{"compound": "BaPdPtAl2 intermetallic", "space_group": "P4/nmm, no. 129", "method": "r2SCAN", "states at the Fermi level [per eV per atom]": 0.56}
{"compound": "CuGeSe3", "space_group": "P2_1/m, no. 11", "method": "r²SCAN+rVV10", "states at the Fermi level [per eV per atom]": 0.27}
{"compound": "Nb2V3Ni intermetallic", "space_group": "R-3m, no. 166", "method": "r2SCAN", "states at the Fermi level [per eV per atom]": 1.09}
{"compound": "yttrium scandium phosphide YSc2P3", "space_group": "Immm, no. 71", "method": "r2SCAN", "states at the Fermi level [per eV per atom]": 0.095}
{"compound": "AuGeAs2", "space_group": "I-42d, no. 122", "method": "r2SCAN", "states at the Fermi level [per eV per atom]": 0.40}
{"compound": "La3Ag2Ga7 intermetallic", "space_group": "R-3m, no. 166", "method": "r2SCAN", "states at the Fermi level [per eV per atom]": 0.35}
{"compound": "calcium chromium sulfide CaCr4S8", "space_group": "R-3m, no. 166", "method": "r2SCAN", "states at the Fermi level [per eV per atom]": 0.45}
{"compound": "Ca7Sb3N2", "space_group": "Cmmm, no. 65", "method": "r2SCAN", "states at the Fermi level [per eV per atom]": 0.35}
{"compound": "ScRh7 intermetallic", "space_group": "Fm-3m, no. 225", "method": "r2SCAN", "states at the Fermi level [per eV per atom]": 0.85}
{"compound": "Mg3Pd2Ga intermetallic", "space_group": "Fd-3m, no. 227", "method": "r2SCAN", "states at the Fermi level [per eV per atom]": 0.40}
{"compound": "silver cadmium antimonide AgCdSb", "space_group": "F-43m, no. 216", "method": "r²SCAN+rVV10", "states at the Fermi level [per eV per atom]": 0.28}
{"compound": "Ba2BiZnO5", "space_group": "Cmc21", "method": "r2SCAN", "states at the Fermi level [per eV per atom]": 0.16}